First-principles data

Task: estimate the r²SCAN+rVV10 result for the reaction Si-C + NH3 → Si-NH2 + H-C of one molecule with one Si-C bond in hydrogenated amorphous silicon carbonitride (SiCN:H) with 21% H (modelled as Si46N32C26H28) (at one 1.88 Å bond picked as typical, with the attacked Si bonded to 2 N and 2 C, and the leaving C to 1 H and 3 Si at angles of 109°, 114° and 116° to the bond) (remark: not checked against measurements; the glass is a bond-switching model; this glass's gap and easiest reactions may be those of defects).
Answer: energy of the molecule beside the bond before it reacts (relative to the free gas and the empty glass) -0.64 eV

Q: What does r²SCAN + SOC + Boltzmann transport with a constant mean free path give for antiperovskite La3InN in Pm-3m (r2SCAN structure) (remark: the same calculation in r2SCAN missed its lab check; without dispersion, so weakly bound layers or chains may lie too far apart)?
A: The ordinary weak-field Hall coefficient at 295 K (negative if electron-like) is -2.87 ×10⁻¹⁰ m³/C.

Task: estimate the RPBE//rev-vdW-DF2 result for the reaction H2O* + I* → HI* + OH* on Si-terminated CoSi2(111) (remark: no saddle, and the path may rise further; the top lies below the separated reactants or products).
Answer: energy of the proposed path's top above the separately adsorbed reactants 0.62 eV

Q: What does PBEsol give for monoclinic (P21/c) ZrO2 with Ga on 3.12% of the cation sites and Ta on 3.12% of the cation sites (stress-free, one quasi-random Zr30GaTaO64 cell) (remark: not checked against measurements)?
A: The computed band gap (counting any defect levels) is 3.5 eV.

Task: estimate the r²SCAN+rVV10 result for the band of the bend of OH bonded to two Al and Hf (the higher in wavenumber of 2 such; 2 modes per cell) at the reacting site before the step O-H* + O-HfCl3* → (O)2HfCl2* + HCl (earlier: HfCl4 binds at O-H and loses Cl as HCl) on hydroxylated α-Al2O3(0001), with 15.3 bridging OH per nm² (1.4 nm² cell) (remark: such values missed their lab check in r2SCAN+rVV10).
Answer: harmonic wavenumber of the band's lowest mode 1101 cm-1 and harmonic wavenumber of the band's highest mode 1112 cm-1

Q: What does HISS give for platinum on the gallium site in GaInO₄Zn in No. 10 (no cation disorder, net spin moment per supercell 1 μB in charge state +2 and 0 μB in charge state +1) (remark: such values missed their lab check)?
A: The vertical emission energy if radiative (electron capture at charge +2) is 2.17 eV and the vertical photoionization energy (hole release from charge +2) is 1.87 eV.

Q: What does rev-vdW-DF2 give for the H-elimination step cyclo[CH₂CH₂CHCHCH₂CHCHCH]* → cyclo[CH₂CHCHCH₂CHCHCHCH]* + H* on an Cu(111) slab (remark: this method missed its lab check)?
A: The activation barrier from the adsorbed reactant is 0.87 eV.

Q: What does LAK on r²SCAN geometries give for an O atom (bonded to 3 In and 1 Zn; 2.86 Å from the defect) at an O vacancy holding one H (charge -1; as H on metal; the missing O was bonded to 3 In and 1 Zn; nearest metals In at 1.7 Å, In at 2.0 Å, In at 2.3 Å, In at 3.5 Å and In at 3.9 Å) in amorphous indium gallium zinc oxide with an atomic ratio of In:Ga:Zn = 10:1:1 (remark: such values missed their lab check; a learned potential made the glass; it may ionize in a larger cell; metals trap two of the electrons, and in HSE06 such forms are almost never as stable as charge +1)?
A: The quadrupole coupling C_Q of ¹⁷O is 1.92 MHz.

Q: What does RPBE//r²SCAN+rVV10 give for the reaction Zn* + 2 F* + 2 Hhfac(g) → Zn vacancy + Zn(hfac)2(g) + 2 HF(g) at a top Zn atom (originally bonded to 5 F) on ZnF₂(110) surface (1.65 nm² supercell) (remark: r2SCAN+rVV10 missed its lab check on which materials etch; a structure isn't fully relaxed)?
A: The overall reaction energy per atom removed is 1.11 eV.

Task: estimate the HSE06 result for a defect pair of fluorine on the oxygen site and an oxygen monovacancy in A-La₂O₃ (in the most stable geometry along its diffusion pathway) (remark: the pair may not be bound; a rival form or path lies close; not checked against measurements).
Answer: lowest principal value of the elastic dipole (positive if it expands the crystal) (charge +3, Fermi level at the valence band top) 6.0 eV, middle principal value of the elastic dipole (positive if it expands the crystal) (charge +3, Fermi level at the valence band top) 6.0 eV and highest principal value of the elastic dipole (positive if it expands the crystal) (charge +3, Fermi level at the valence band top) 6.5 eV

Task: estimate the detailed balance with unit sticking on rev-vdW-DF2 result for H₂/CoSi(100) with mixed Co/Si termination (remark: this method missed its lab check on binding energies).
Answer: log10 of the desorption rate constant in s⁻¹ (200 °C) 8.5, log10 of the desorption rate constant in s⁻¹ (300 °C) 9.6 and log10 of the desorption rate constant in s⁻¹ (400 °C) 10.3

Task: estimate the r²SCAN+rVV10 result for an N atom (in C10H31N5Ta; bonded to H, 2 C and Ta; donating an H bond to O) of reacted Ta(NMe2)5 (turned into C10H31N5Ta (with H from the slab, on Hf and O)) on hydroxylated m-HfO₂(1̄11) with terminal and bridging OH coverages of 2.3 and 2.3 nm⁻² (adsorption density 0.76 nm⁻²) (remark: other products may be lower).
Answer: bond length N-H 1.02 Å, bond length N-C 1.47 Å, bond length N-Ta 2.51 Å, hydrogen-bond length from H to its acceptor (donated to O) 2.28 Å and height above the adsorbate-free surface's top heavy atom 1.4 Å

Task: estimate the r²SCAN result for V_Si near the interface of SiO₂ on the polar faces of 4H-SiC (in 4H-SiC at a depth of 6.4 Å from its C-face (0001̄) interface with SiO₂ (no. 2), 4 C in the site's first shell) (remark: one site in one model; the same calculation in HSE06 missed its lab check).
Answer: transition level above valence band of 4H-SiC (-1/-2) 2.00 eV and transition level above valence band of 4H-SiC (-2/-3) 2.35 eV

Q: What does r²SCAN-D4//ωB97X-D3(BJ) give for the gas-phase dissociative ionization e⁻ + HfI(NMe2)2 → Hf(NMe2)2 + I⁺ + 2 e⁻ (remark: not checked against measurements; includes a large, rough spin-orbit shift)?
A: The thermochemical threshold energy at 0 K is 14.50 eV.

Q: What does TASK on r²SCAN geometries give for monoclinic β-Ga₂O₃ (C2/m) with 2.5% of the Ga atoms replaced by Ce (9.5×10²⁰ cm⁻³) (neutral dopant in a periodic supercell, site coordinated by 6 O, undoped r2SCAN lattice parameters, without SOC) (remark: not checked against measurements; one dopant per cell can't show mixed charge states; dopant states pin the Fermi level, so the carrier count is an estimate)?
A: The number of free electrons per dopant is 0.26.

Q: What does harmonic transition-state theory on RPBE//rev-vdW-DF2 give for Rh(CO)₃* dissociation into Rh(CO)₂* and CO* on Rh(111)?
A: The log10 of the forward rate constant in s⁻¹ (200 °C) is 12.1, the log10 of the forward rate constant in s⁻¹ (300 °C) is 12.3, the log10 of the forward rate constant in s⁻¹ (400 °C) is 12.5 and the log10 of the backward rate constant in s⁻¹ (300 °C, per site at unit coverages) is 10.6.